At the PET-OMAD-S (machine-learned potential) level, SrZn4Sb4 (strontium zinc antimonide) [I4/m] shows an E_form of -0.14 eV/atom. According to r²SCAN+D3(BJ), Al4In2As5P [P3m1] (remark: doubtful: it includes the strain energy of another functional's geometry) has an E_form of -0.50 eV/atom. At the hybrid DFT (HSE06) level, Na3NbO8 (sodium niobium oxide) [I-42m] shows an E_form of -1.34 eV/atom. At the BEEF-vdW level, Zr2HgAl [Amm2] shows an E_form of -0.18 eV/atom.